Formula	Symmetry	Case	Functional	Remark	Vertical photoluminescence energy for electron capture at charge +3 [eV]	Vertical optical transition energy for electron ionization at q = +2 [eV]
monoclinic HfO₂	P2₁/c, #14	interstitial C atom, net spin 1 μB at charge +3 and 0 μB at charge +2, in a metastable form at charge +2	HSE06 hybrid DFT	one charge is never the lowest (negative U); such energies were too low in their lab check	1.49	5.21